Computed values

Formula, Case, Method, Remark, Result
am-HfO2 with 6.7 F per nm² of surface, "ligand transfer F* + GaCl3 → Cl* + GaFCl2, which hands Cl to a top Hf atom (originally bonded to 5 F and 1 O), 1.19 nm^2 surface supercell", transition-state theory on HSE06-D3(BJ)//r²SCAN+rVV10, "r2SCAN+rVV10 missed its lab check on barriers; a higher saddle may lie on the way; a lower path may exist; one patch of a glass that a learned potential made; the barrier may be largely the molecule's release from another site; the products lie above the transition state; the surface is metastable, as it has a lower form", "log10 of the unimolecular rate constant in s⁻¹ at 150 °C, adsorbed state to transition state 1.8; log10 of the unimolecular rate constant in s⁻¹ at 250 °C, adsorbed state to transition state 3.8; log10 of the unimolecular rate constant in s⁻¹ at 350 °C, adsorbed state to transition state 5.1"
"hydroxylated α-cristobalite SiO2(101) (single silanols, 4.9 OH/nm²)", "reaction O-AlMe2* + AcOH → O-AlMe(OAc)* + CH4 (co-reactant's ligand exchange; following O-H* + AlMe3 → O-AlMe2* + CH4; the grafted Al is bonded to one O and one OH of the surface), slab area 1.63 nm² per cell", transition-state theory on r²SCAN+rVV10, this method missed its lab check on barriers, common logarithm of the rate coefficient in s⁻¹ for reaction from the adsorbed state at T = 100 °C 10.0; common logarithm of the rate coefficient in s⁻¹ for reaction from the adsorbed state at T = 200 °C 10.8; common logarithm of the rate coefficient in s⁻¹ for reaction from the adsorbed state at T = 300 °C 11.2; common logarithm of the rate coefficient in s⁻¹ for reaction from the adsorbed state at T = 400 °C 11.6
H/Ge(111) at a coverage of one H on every top-layer Ge atom, "etch step (*Ge)SiH3 + HF(g) + H2O(g) → *GeH + H2O(g) + SiH3F(g) (HF breaking the last Si-Ge back bond, with H2O as the proton's relay), supercell cross-section 1.25 nm²", transition-state theory on HSE06-D3(BJ)//r²SCAN+rVV10 with a CCSD(T) cluster correction, r2SCAN+rVV10 missed its lab check on barriers, common logarithm of the rate coefficient in s⁻¹ for crossing the barrier from the adsorbed state at 25 °C -9.9; common logarithm of the rate coefficient in s⁻¹ for crossing the barrier from the adsorbed state at 250 °C -1.5; common logarithm of the rate coefficient in s⁻¹ for crossing the barrier from the adsorbed state at 600 °C 2.9
otherwise clean (001) surface of GaAs in the β2(2×4) structure, "reaction Ga(C2H5)2* → GaC2H5* + H* + C2H4(g) (β-hydride elimination; the group's β H atom goes to a surface As atom that is two bonds from its site) at a threefold atom at the trench's edge and the dimer atom that it bears (Ga-H and As-Ga(C2H5)2), periodic surface cell, 2.55 nm²", transition-state theory on r²SCAN+rVV10, not checked against measurements, log10 of the rate coefficient in s⁻¹ for crossing the barrier from the path's starting point at 400 °C -3.1; log10 of the rate coefficient in s⁻¹ for crossing the barrier from the path's starting point at 550 °C -0.1; log10 of the rate coefficient in s⁻¹ for crossing the barrier from the path's starting point at 700 °C 1.9
Si(001) 2×1 surface without co-adsorbates, "reaction SiHCl2* → SiHCl* + Cl* (decomposition of an adsorbed fragment; the group's Cl moves to a surface Si atom that is three or more bonds from its site, and its Si atom bonds to a surface Si atom that is two bonds from its site) at the two atoms of one dimer (Si-SiHCl2 and Si-H), periodic surface cell, 2.36 nm²", transition-state theory on r²SCAN+rVV10, "this method missed its lab check on barriers; a state with two lone dangling bonds may have a lower, spin-polarized form; the reference surface relaxed to a lower form", log10[k(400 °C)/s⁻¹] 7.9; log10[k(600 °C)/s⁻¹] 8.9; log10[k(800 °C)/s⁻¹] 9.6; log10[k(1000 °C)/s⁻¹] 10.0
clean Si(001)-2×1 capped by two atomic layers of Ge, "reaction SiH4(g) → SiH3* + H* (dissociative adsorption) at the two atoms of one dimer (bare Ge and bare Ge), periodic surface cell, 2.36 nm²", transition-state theory on HSE06-D3(BJ)//r²SCAN+rVV10, r2SCAN+rVV10 missed its lab check on barriers, log10 of the rate coefficient in s⁻¹ for crossing the barrier out of the adsorbed state at 400 °C 6.1; log10 of the rate coefficient in s⁻¹ for crossing the barrier out of the adsorbed state at 600 °C 7.5
(0001) surface of β-Si3N4 covered with 6.0 F/nm² and 6.0 NH/nm², "ligand transfer F* + Hhfac → hfac* + HF, which hands hfac to a top Si atom (originally bonded to 3 N and 1 F), 1.50 nm^2 surface supercell", transition-state theory on rev-vdW-DF2//r²SCAN+rVV10, r2SCAN+rVV10 missed its lab check on barriers, "log10 of the unimolecular rate constant in s⁻¹ at 150 °C, adsorbed state to transition state -12.0; log10 of the unimolecular rate constant in s⁻¹ at 250 °C, adsorbed state to transition state -7.3; log10 of the unimolecular rate constant in s⁻¹ at 350 °C, adsorbed state to transition state -4.1"
"hydroxylated α-Al2O3(0001), with 15.3 bridging OH per nm²", "reaction O-H* + (O)2TaCl3* → (O)3TaCl2* + HCl (later ligand exchange; following O-H* + TaCl5 → O-TaCl4* + HCl and then O-H* + O-TaCl4* → (O)2TaCl3* + HCl; the grafted Ta is bonded to two O and one OH of the surface), 1.37 nm² cell", transition-state theory on rev-vdW-DF2//r²SCAN+rVV10, r2SCAN+rVV10 missed its lab check on barriers; the products lie above the transition state, lg(k/s⁻¹) for passage through the transition state at 100 °C 2.5; lg(k/s⁻¹) for passage through the transition state at 200 °C 4.8; lg(k/s⁻¹) for passage through the transition state at 300 °C 6.3; lg(k/s⁻¹) for passage through the transition state at 400 °C 7.3
bixbyite In2O3(111) ALD starting surface with 3.4 bridging hydroxyls (OH) per nm², "reaction O-H* + SnI4 → O-SnI3* + HI (first ligand exchange), periodic surface cell, 1.78 nm²", transition-state theory on HSE06-D3(BJ)//r²SCAN+rVV10, r2SCAN+rVV10 missed its lab check on barriers; a lower path may exist; the products lie above the transition state; the saddle may be that of another motion, log10 of the rate coefficient in s⁻¹ for crossing the barrier out of the adsorbed state at 100 °C -7.0; log10 of the rate coefficient in s⁻¹ for crossing the barrier out of the adsorbed state at 200 °C -2.5; log10 of the rate coefficient in s⁻¹ for crossing the barrier out of the adsorbed state at 300 °C 0.3; log10 of the rate coefficient in s⁻¹ for crossing the barrier out of the adsorbed state at 400 °C 2.4